Computed values

H interstitial near SiO₂ on polar-face 4H-SiC, 4.7 Å into the 4H-SiC from interface 2, the C face, (000-1), of 4H-SiC against SiO2, bonded to 1 C + 1 Si at charge +1, bonded to 3 Si at charge -1 by r²SCAN (remark: one site in one model; a metastable level in HSE06; the same calculation in HSE06 missed its lab check) => transition level above valence band of 4H-SiC (+1/0) 1.84 eV, transition level above valence band of 4H-SiC (0/-1) 0.92 eV